| crystal | system | method | remark | core-level Zr 3d5/2 binding energy (from the vacuum level of the adsorbate-free surface, calibrated to one measured line) [eV] |
|---|---|---|---|---|
| clean m-ZrO₂(-111) | surface Zr atom (bonded to 7 O; 1.4 Å below the adsorbate-free surface's top heavy atom) beside reacted ClF3 (split into ClF (on O and Zr) and 2 × F (on Zr)), surface coverage 0.75 nm⁻² | PBEsol ΔSCF on r²SCAN+rVV10 geometries | its lab check passed, but had no case like this; its calibration, in a metal, may not carry over; other products may be lower; less sure for a transition metal in a compound | 186.45 |
| amorphous Al2O3 with 7.2 OH per nm² | Zr atom (bonded to 4 Cl, and to 3 O of the surface) of intact adsorbed ZrCl4, coverage 0.90 per nm² | r²SCAN ΔSCF on r²SCAN+rVV10 geometries | its lab check passed, but had no case like this; one small patch, and a learned potential made the glass; the surface is metastable, as it has a lower form; its calibration, in a metal, may not carry over; a bond of the surface opens; less sure for a transition metal in a compound | 187.45 |
| amorphous InGaZnO₄ with a surface OH density of 6.9 nm⁻² | Zr atom (in Cl2HOZr; bonded to O and 2 Cl, and to 2 O of the surface) of the adsorbed product of the step O-ZrCl3* + H2O → O-ZrCl2(OH)* + HCl (earlier: ZrCl4 binds at O-H and loses Cl as HCl), surface coverage 0.86 nm⁻² | r²SCAN ΔSCF on r²SCAN+rVV10 geometries | its lab check passed, but had no case like this; one small patch, and a learned potential made the glass; the surface is metastable, as it has a lower form; its calibration, in a metal, may not carry over; the product may have lower forms; less sure for a transition metal in a compound | 186.29 |